First-principles data

## W2MoO7 (P1, triclinic)
r2SCAN meta-GGA results
net magnetization: 0.00 Bohr magnetons per atom

## Fe3Al4Si (C2/c, monoclinic)
r2SCAN meta-GGA results
remark: the magnetic order is undecided
net magnetization: 0.62 Bohr magnetons per atom

## aluminum phosphate (P42/m, tetragonal)
r²SCAN+rVV10 results
net magnetization: 0.00 Bohr magnetons per atom

## In4BiSb3 (P2/m, monoclinic)
r²SCAN+rVV10 results
net magnetization: 0.00 Bohr magnetons per atom

## Ga5Ge2 (Cmce, orthorhombic)
r2SCAN meta-GGA results
net magnetization: 0.00 Bohr magnetons per atom

## PtBe (P213)
r2SCAN meta-GGA results
net magnetization: 0.00 Bohr magnetons per atom

## SrRu2Te5 (I4/mcm, tetragonal)
r2SCAN meta-GGA results
net magnetization: 0.00 Bohr magnetons per atom

## La2PdGe2 (I41/amd, tetragonal)
DFT (PBEsol) results
net magnetization: 0.00 Bohr magnetons per atom

## TaNF2 (Pmc21, orthorhombic)
r²SCAN+rVV10 results
net magnetization: 0.00 Bohr magnetons per atom

## RuRe2O6 (P321, trigonal)
r2SCAN meta-GGA results
net magnetization: 0.02 Bohr magnetons per atom

## YMn3Co2 (Cmmm, orthorhombic)
r2SCAN meta-GGA results
net magnetization: 0.76 Bohr magnetons per atom

## NiGeF7 (I4/m, tetragonal)
r²SCAN+U+rVV10 results
remark: the magnetic order is undecided
net magnetization: 0.11 Bohr magnetons per atom

## SrCaFe(PO4)2 (P-1)
r²SCAN+U results
net magnetization: 0.00 Bohr magnetons per atom

## CoPdGe (Pnma, orthorhombic)
DFT (PBEsol) results
remark: the magnetic order is undecided
net magnetization: 0.07 Bohr magnetons per atom

## Sn2MoTe5 (P-3m1, trigonal)
r²SCAN+rVV10 results
remark: the magnetic order is undecided
net magnetization: 0.00 Bohr magnetons per atom

## CrAgGe2 (Amm2, orthorhombic)
r2SCAN meta-GGA results
net magnetization: 0.01 Bohr magnetons per atom

## Nb2O3 (C2/c)
r2SCAN meta-GGA results
net magnetization: 0.00 Bohr magnetons per atom

## NbMoO2 (P21/c, monoclinic)
r2SCAN meta-GGA results
net magnetization: 0.00 Bohr magnetons per atom

## norbergite-type Al3BO6
r2SCAN meta-GGA results
net magnetization: 0.00 Bohr magnetons per atom

## AuTaO4 (P21/c, monoclinic)
r2SCAN meta-GGA results
net magnetization: 0.00 Bohr magnetons per atom

## Mg4InPSe4 (Cmc21)
r²SCAN+rVV10 results
net magnetization: 0.00 Bohr magnetons per atom

## Cu2Ga2TaSe5 (R-3m)
r²SCAN+rVV10 results
net magnetization: 0.00 Bohr magnetons per atom

## TaCo4Ge4 (P21, monoclinic)
r2SCAN meta-GGA results
net magnetization: 0.00 Bohr magnetons per atom

## CaAl2TaS6 (P63/mcm)
r2SCAN meta-GGA results
net magnetization: 0.10 Bohr magnetons per atom

## HgCd2TeSe2 (Imm2, orthorhombic)
r2SCAN meta-GGA results
net magnetization: 0.00 Bohr magnetons per atom

## LaCo4Al (Cmmm, orthorhombic)
r2SCAN meta-GGA results
net magnetization: 0.00 Bohr magnetons per atom

## Mg3NiPd12B2 (R3m, rhombohedral)
DFT (PBEsol) results
net magnetization: 0.00 Bohr magnetons per atom

## AlB4O6N (F-43m, cubic)
r2SCAN meta-GGA results
net magnetization: 0.00 Bohr magnetons per atom

## GeSb2Se5 (P21/m, monoclinic)
r²SCAN+rVV10 results
net magnetization: 0.00 Bohr magnetons per atom

## NaFeCr2O8 (C2/m, monoclinic)
r²SCAN+U results
net magnetization: 0.00 Bohr magnetons per atom

## Y3B (Cmcm, orthorhombic)
r2SCAN meta-GGA results
remark: the magnetic order is undecided
net magnetization: 0.42 Bohr magnetons per atom

## InTi2RuO5 (Pm)
r²SCAN+U results
net magnetization: 0.00 Bohr magnetons per atom